DFT results

## wurtzite AlN in P63mc, Ge on Al's site next to a vacancy of N, charge -3, spin 1/2, about Cs symmetry, nucleus: N with 4 Al at 1.88 to 1.92 Å, 3.76 Å from the atom with the most spin, mean of 2 alike
r2SCAN on HSE06 geometries results
remark: in a test radical the isotropic part was over 25% off the all-electron value
¹⁴N isotropic hyperfine coupling constant: 12.1 MHz
dipolar hyperfine coupling T of ¹⁴N (A∥ = A_iso + 2T): 1.74 MHz